Calculated properties

Task: estimate the DFT-PBEsol result for NbC-gated AlN/GaN under −0.2% strain with a 12 ML barrier and In incorporated in channel monolayer 2 (remark: planes in order from the GaN).
Answer: minimum buckling height of the nitride planes 0.57 Å and 2DEG depth 3.61 Å